Computed values

When the gas-phase dissociative electron attachment e⁻ + IrOBr3 → IrOBr2 + Br⁻ is calculated with PBE0-D3(BJ)//ωB97X-D3(BJ) (remark: not checked against measurements), the Eth (thermochemical, 0 K) is -1.47 eV.
We ran PBE0-D3(BJ)//ωB97X-D3(BJ) on the gas-phase dissociative ionization e⁻ + HfCl4(thf) → HfCl3(thf) + Cl⁺ + 2 e⁻ (thf: tetrahydrofuran) (remark: not checked against measurements) and found that its Eth (thermochemical, 0 K) is 18.08 eV.
We ran PBE0-D3(BJ)//ωB97X-D3(BJ) on the gas-phase dissociative ionization e⁻ + SiMe(OMe)3 → SiMe(OMe)2⁺ + OCH3 + 2 e⁻ (remark: not checked against measurements) and found that its Eth (thermochemical, 0 K) is 10.94 eV.
When the gas-phase dissociative electron attachment e⁻ + Bi(OMe)3 → Bi(OMe)2⁻ + OCH3 is calculated with B2GP-PLYP-D3(BJ)//ωB97X-D3(BJ) (remark: not checked against measurements), the Eth (thermochemical, 0 K) is 1.34 eV.
When the gas-phase dissociative electron attachment e⁻ + ZnEt(SH) → ZnEt + SH⁻ is calculated with r2SCAN-D4//ωB97X-D3(BJ) (remark: not checked against measurements), the Eth (thermochemical, 0 K) is 1.38 eV.
We ran CCSD(T)//ωB97X-D3(BJ) on the gas-phase dipolar dissociation e⁻ + SeI → Se⁺ + I⁻ + e⁻ (remark: not checked against measurements) and found that its Eth (thermochemical, 0 K) is 8.53 eV.
When the gas-phase ion-pair formation e⁻ + AsCl2(NEt2) → AsCl(NEt2)⁺ + Cl⁻ + e⁻ is calculated with B2GP-PLYP-D3(BJ)//ωB97X-D3(BJ) (remark: not checked against measurements), the Eth (thermochemical, 0 K) is 6.30 eV.
When the gas-phase dissociative ionization e⁻ + Sn(tBu) → Sn⁺ + tBu + 2 e⁻ is calculated with r2SCAN-D4//ωB97X-D3(BJ) (remark: not checked against measurements), the Eth (thermochemical, 0 K) is 8.82 eV.
We ran r2SCAN-D4//ωB97X-D3(BJ) on the gas-phase ion-pair formation e⁻ + InF3(NCMe) → InF3⁻ + MeCN⁺ + e⁻ (NCMe: acetonitrile) (remark: not checked against measurements) and found that its Eth (thermochemical, 0 K) is 10.25 eV.
We ran ωB97M-V//ωB97X-D3(BJ) on electron-impact ion-pair formation from gas-phase WF2(NH2) yielding WF2⁺ and NH2⁻ (remark: not checked against measurements; a ground state's spin is unsure) and found that its Eth (thermochemical, 0 K) is 11.81 eV.
We ran PBE0-D3(BJ)//ωB97X-D3(BJ) on the gas-phase dissociative ionization e⁻ + SiF3(StBu) → SiF2(StBu) + F⁺ + 2 e⁻ (remark: not checked against measurements) and found that its Eth (thermochemical, 0 K) is 24.02 eV.
When MoF2Cl⁻ formation by electron attachment to gas-phase MoF3Cl with loss of a neutral fluorine atom is calculated with CCSD(T)//ωB97X-D3(BJ) (remark: not checked against measurements), the Eth (thermochemical, 0 K) is 2.77 eV.
When the gas-phase dissociative electron attachment e⁻ + B(vinyl) → B + C2H3⁻ is calculated with ωB97M-V//ωB97X-D3(BJ) (remark: not checked against measurements), the Eth (thermochemical, 0 K) is 3.65 eV.
We ran CCSD(T)//ωB97X-D3(BJ) on the gas-phase dissociative ionization e⁻ + c-C4H2F4 → C4HF4 (SMILES FC1(F)[C]=CC1(F)F) + H⁺ + 2 e⁻ (parent molecule: 3,3,4,4-tetrafluorocyclobutene) and found that its Eth (thermochemical, 0 K) is 18.59 eV.
When the gas-phase dissociative electron attachment e⁻ + S(OH)(OEt) → S(OH)⁻ + OEt is calculated with r2SCAN-D4//ωB97X-D3(BJ) (remark: not checked against measurements; a structure keeps a stray imaginary mode), the Eth (thermochemical, 0 K) is 1.06 eV.
We ran PBE0-D3(BJ)//ωB97X-D3(BJ) on the gas-phase ion-pair formation e⁻ + Si(NHtBu)2 → Si(NHtBu)⁻ + NHtBu⁺ (rearranged) + e⁻ (remark: not checked against measurements; a ground state's spin is unsure) and found that its Eth (thermochemical, 0 K) is 8.61 eV.
We ran PBE0-D3(BJ)//ωB97X-D3(BJ) on the gas-phase dissociative electron attachment e⁻ + AlH2(iPr) → AlH(iPr)⁻ + H (remark: not checked against measurements) and found that its Eth (thermochemical, 0 K) is 2.41 eV.
We ran PBE0-D3(BJ)//ωB97X-D3(BJ) on CF3⁻ formation from In(CF3)3 by gas-phase DEA with loss of neutral In(CF3)2 (remark: not checked against measurements) and found that its Eth (thermochemical, 0 K) is 0.78 eV.
When the electron-impact fragmentation of IF6 gas into the cation IF5⁺ and the atomic anion F⁻ is calculated with ωB97M-V//ωB97X-D3(BJ) (remark: not checked against measurements), the Eth (thermochemical, 0 K) is 10.32 eV.
We ran ωB97M-V//ωB97X-D3(BJ) on the gas-phase dissociative electron attachment e⁻ + AlH2(OMe) → AlH2⁻ + OCH3 (remark: not checked against measurements) and found that its Eth (thermochemical, 0 K) is 3.85 eV.
We ran ωB97M-V//ωB97X-D3(BJ) on the electron-impact fragmentation of CF3CF2CH3 gas into the cation CH3CFCF3⁺ and the atomic anion F⁻ (parent molecule: 1,1,1,2,2-pentafluoropropane) (remark: not checked against measurements) and found that its Eth (thermochemical, 0 K) is 10.20 eV.
When the gas-phase dissociative ionization e⁻ + AlCl3(NCMe) → AlCl3⁺ + MeCN + 2 e⁻ (NCMe: acetonitrile) is calculated with B2GP-PLYP-D3(BJ)//ωB97X-D3(BJ) (remark: not checked against measurements), the Eth (thermochemical, 0 K) is 12.65 eV.
We ran B2GP-PLYP-D3(BJ)//ωB97X-D3(BJ) on the C6H6⁺ + Mo(CO)3 + 2e⁻ fragmentation channel of gas-phase Mo(C6H6)(CO)3 under electron impact (remark: not checked against measurements) and found that its Eth (thermochemical, 0 K) is 12.00 eV.
When the gas-phase dissociative electron attachment e⁻ + GaMe(NCO) → Ga(NCO)⁻ + CH3 is calculated with PBE0-D3(BJ)//ωB97X-D3(BJ) (remark: not checked against measurements), the Eth (thermochemical, 0 K) is 0.58 eV.
When electron-impact ion-pair formation from gas-phase WCl5(NCO) yielding WCl5⁺ and NCO⁻ is calculated with ωB97M-V//ωB97X-D3(BJ) (remark: not checked against measurements), the Eth (thermochemical, 0 K) is 7.67 eV.
When the gas-phase electron–SeBr(NH2) collision process yielding the Se(NH2)⁺ fragment ion, a neutral Br atom and 2 free electrons is calculated with ωB97M-V//ωB97X-D3(BJ) (remark: not checked against measurements; spin-contaminated), the Eth (thermochemical, 0 K) is 10.53 eV.
We ran B2GP-PLYP-D3(BJ)//ωB97X-D3(BJ) on the loss of Cl⁻ from CHCl2Br on gas-phase electron attachment to leave neutral CHClBr (remark: not checked against measurements) and found that its Eth (thermochemical, 0 K) is -0.43 eV.
We ran PBE0-D3(BJ)//ωB97X-D3(BJ) on electron-impact ion-pair formation from gas-phase Zr(OH)3 yielding Zr(OH)2⁺ and OH⁻ (remark: not checked against measurements) and found that its Eth (thermochemical, 0 K) is 10.09 eV.
We ran PBE0-D3(BJ)//ωB97X-D3(BJ) on the gas-phase dissociative electron attachment e⁻ + AlCl2(dmp) → AlCl2 + dmp⁻ (dmp: 3-dimethylaminopropyl) (remark: not checked against measurements) and found that its Eth (thermochemical, 0 K) is 4.71 eV.
When the gas-phase dissociative ionization e⁻ + InMe(dmp) → InMe + dmp⁺ (rearranged) + 2 e⁻ (dmp: 3-dimethylaminopropyl) is calculated with r2SCAN-D4//ωB97X-D3(BJ) (remark: not checked against measurements), the Eth (thermochemical, 0 K) is 6.63 eV.
We ran PBE0-D3(BJ)//ωB97X-D3(BJ) on the gas-phase electron–TaFCl3 collision process yielding the TaFCl2⁺ fragment ion, a neutral Cl atom and 2 free electrons (remark: not checked against measurements) and found that its Eth (thermochemical, 0 K) is 12.03 eV.
When electron-impact ion-pair formation from gas-phase AlCl(NCO) yielding AlCl⁺ and NCO⁻ is calculated with ωB97M-V//ωB97X-D3(BJ) (remark: not checked against measurements), the Eth (thermochemical, 0 K) is 8.75 eV.